## Ti2MoCo (P4/mmm)
SevenNet-l3i5 (machine-learned potential) results
volume per atom: 14.5 Å3/atom

## orthorhombic CdS$_4$Zn$_3$ (Pmn2$_1$, no. 31), (100) surface plane, 9.6 Å thick layer
DFT-LDA results
surface energy σ: 0.63 J/m²

## monoclinic Br$_4$HgTl$_2$ (C2/m, no. 12), (001) surface plane, 7.4 Å thick layer
DFT (PBEsol) results
conduction band minimum below the vacuum level: 3.41 eV

## corundum-type O$_3$Ti$_2$ (R$\bar{3}$c, no. 167), $\mathrm{Sn_{Ti}}$ defect, 1-in-16 replacement
r²SCAN+SOC results
remark: doubtful: the average over energy may be far from the value at the Fermi level itself, and can even change the other way
near-Fermi-level density of states (DOS, window half-width ≈ 0.4 eV): 0.450 states/eV per atom

## trigonal MgN$_2$Zn$_2$ (P$\bar{3}$m1, no. 164)
HISS results
calculated E$_{gap}$: 2.23 eV

## monoclinic Bi$_5$Sb$_7$ (Cm, no. 8)
MACE-MPA-0 (machine-learned potential) results
remark: without LO-TO splitting
top zone-centre optical mode: 144 1/cm

## orthorhombic BPt$_2$Rh (Pmmn, no. 59), (100) surface plane, 6.9 Å thick layer
DFT (PBEsol) results
vacuum work function: 5.03 eV

## triclinic Re2SSeTe2 (P-1), two-dimensional (2D) nanosheet, 1 layer
r²SCAN+D3(BJ) results
calculated lowest direct bandgap: 1.228 eV

## orthorhombic NbSi$_4$Ti (F222, no. 22)
PET-OMAD-S (machine-learned potential) results
bulk modulus B: 149 GPa

## Lu2C3N6 (R32), Ge substituting for N, 1 in 18
DFT (PBEsol) results
substitution energy E$_{sub}$: 4.33 eV

## monoclinic Ba$_2$Bi$_2$Ge (C2/m, no. 12), (010) surface plane, 9.2 Å thick layer
sX-LDA results
remark: doubtful
IP: 3.48 eV

## cubic Co$_7$Ge$_6$Zr$_4$ (Im$\bar{3}$m, no. 229), $\mathrm{In_{Zr}}$ defect, 1-in-8 replacement
r²SCAN+SOC results
substitution energy E$_{sub}$: 2.87 eV

## tetragonal CrPt$_6$Sb (P4/mmm, no. 123), $\mathrm{V_{Cr}}^{0}$ defect, supercell size: 32 atoms, reference: pure elements
MS-PBEl results
remark: doubtful: it includes the strain energy of another functional's geometry
formation energy: 1.59 eV

## tetragonal As$_7$GaIn$_6$ (I$\bar{4}$m2, no. 119), $\mathrm{Pb_{In}}$ defect (site 1 of 3), 1-in-12 replacement
r2SCAN meta-GGA results
unit-cell parameter a: 4.294 angstrom
c lattice constant: 42.72 angstrom
doped-site bond distance d$_{avg}$, averaged over the 4 nearest neighbours: 2.783 angstrom
change in average atomic volume: 1.785 %

## orthorhombic GaIn (Cmmm, no. 65)
DFT-LDA results
remark: doubtful: it includes the strain energy of another functional's geometry
enthalpy of mixing ΔH$_{mix}$ with respect to pure I4/mmm indium and I4/mmm gallium: 34.58 meV/atom

## trigonal GaN$_6$Sc$_4$Y (P3m1, no. 156)
HSE06 hybrid DFT results
volume per atom: 11.5 Å3/atom

## monoclinic HLaS$_2$ (P2$_1$/m, no. 11)
DFT (PBEsol) results
lowest optical-branch frequency at the BZ center (negative for an imaginary mode): -146.2 1/cm

## Al$_2$OY$_4$, (100) surface slab, approximately 11 Å thick, indexed in the ordered unit cell, with In on the outermost Y sites
r2SCAN meta-GGA results
near-Fermi-level density of states (DOS, window half-width ≈ 0.2 eV): 0.565 states/eV per atom

## rhombohedral I$_3$Sc (R$\bar{3}$, no. 148), 2D sheet, 3 ML
DFT-LDA results
calculated lowest direct bandgap: 2.208 eV

## Nb3Rh7 (P-1), neutral Nb-on-Rh antisite (site 1 of 4), 30-atom cell, Nb-rich
r2SCAN meta-GGA results
formation energy: 0.33 eV

## rhombohedral Ag$_3$Cu (R$\bar{3}$m, no. 166)
r²SCAN+D3(BJ)-ATM results
near-Fermi-level density of states (DOS, window half-width ≈ 0.2 eV): 0.261 states/eV per atom

## orthorhombic MoSi$_{10}$Ta$_2$W$_2$ (Fmm2, no. 42), $\mathrm{Sn_{Ta}}$ defect (site 1 of 2), 1-in-6 replacement
DFT (PBEsol) results
near-Fermi-level density of states (DOS, window half-width ≈ 0.4 eV): 0.197 states/eV per atom

## YPtNi (P-62m)
DFT (PBEsol) results
lowest optical-branch frequency at the BZ center (negative for an imaginary mode): 87.52 1/cm

## trigonal AlCoFe (P3m1, no. 156), $\mathrm{Fe_{Co}}^{0}$ defect (14-fold site), 36 atoms per supercell
HSE06 hybrid DFT results
near-Fermi-level density of states (DOS, window half-width ≈ 0.4 eV): 0.298 states/eV per atom
spin polarisation of the electronic states near the Fermi level: -16.08 %
net magnetic moment of the simulation cell (spin only): 48.31 μ_B
largest on-site spin moment: 3.139 μ_B

## trigonal AgPt$_2$Te$_3$ (P$\bar{3}$m1, no. 164), (0001) surface plane, 10.3 Å thick layer
HSE06 hybrid DFT results
remark: doubtful: it includes the strain energy of another functional's geometry
surface energy σ: 0.10 J/m²

## monoclinic BiCa$_2$MnO$_6$ (C2/m, no. 12)
r²SCAN+rVV10 results
remark: not the ground state
near-Fermi-level density of states (DOS, window half-width ≈ 0.2 eV): 0.185 states/eV per atom
spin polarisation of the electronic states near the Fermi level: 5.84 %
largest on-site spin moment: 2.725 μ_B

## CsRbY2Se4 (P-6m2)
SevenNet-0 (machine-learned potential) results
C44: 15.83 GPa
Poisson's ratio (Hill): 0.288
longitudinal sound speed in the polycrystalline material: 3.471 km s⁻¹
polycrystalline transverse sound velocity: 1.893 km s⁻¹
Debye temperature (elastic): 197.2 K

## Zr3Co2Cu (P4/mmm)
EAM (force field) results
lowest optical-branch frequency at the BZ center (negative for an imaginary mode): 102.6 1/cm

## HfPdIn (P-62m), (10-10) surface, 19.7 Å film
DFT (PBEsol) results
vacuum work function: 4.34 eV

## tetragonal Cr$_6$MoTi$_4$W (I4/mmm, no. 139)
DFT (PBEsol) results
formation energy: 0.03 eV/atom

## hexagonal Ga$_4$Ge$_2$Sc$_3$ (P$\bar{6}$2m, no. 189), (10$\bar{1}$0) surface plane, 5.9 Å thick layer
HSE06 hybrid DFT results
calculated E$_{gap}$: 0.00 eV

## monoclinic K$_2$PbSe$_4$Zr (P2/m, no. 10), $\mathrm{K_{Zr}}^{0}$ defect, supercell size: 32 atoms, reference: pure elements
HSE06 hybrid DFT results
remark: doubtful: it includes the strain energy of another functional's geometry
formation energy: 4.15 eV